ScAl2N3 (P-3m1), O substituting for N (next to 1 Al and 4 Sc), 1 in 18 by PBE (remark: doubtful: the moment doesn't fit the electron count, so bands are partly filled on this k-mesh) -> total spin moment m_s of the cell 0.750 Bohr magnetons, maximum local spin moment 0.051 Bohr magnetons
wurtzite AlAs, neutral As vacancy (VAs), 48-atom cell by PBE+D3 -> total spin moment m_s of the cell 0.994 Bohr magnetons, maximum local spin moment 0.528 Bohr magnetons